## amorphous SiO2 with 4.1 OH per nm², band of the bend of OH bonded to Si (one mode per cell) at the reacting site after the step O-H* + O-SiMe2(NMe2)* → (O)2SiMe2* + HNMe2 (earlier: SiMe2(NMe2)2 binds at O-H and loses NMe2 as HNMe2), 1.5 nm² cell
r²SCAN+rVV10 results
remark: such values missed their lab check in r2SCAN+rVV10; one small patch, and a learned potential made the glass; the product may have lower forms
harmonic frequency: 849 1/cm